Calculated properties

1. Fe₈Ga(110) slab in I4/mmm: the study of adsorption in BEEF-vdW (on RPBE's structures) spread of the adsorption energy of O over BEEF-vdW's ensemble 0.21 eV